DFT results

At the DFT-HSE06 level, the (101) surface of rutile SnO2 (P42/mnm) (10.7 Å film) shows a mean distance to the nearest neighbour of 2.017 Å, a distance between the film's outermost nuclei of 9.589 Å and a shortest distance between two atoms of 1.959 Å.